compound  case  functional  shortest nonbonded distance from adsorbate N to surface Cl [Å]
SiH3(NEt2) adsorbed on Si(100)-(2×1), with one Cl on each dimer atom  molecular adsorption, coverage 0.85 nm⁻²  r2SCAN+rVV10  3.16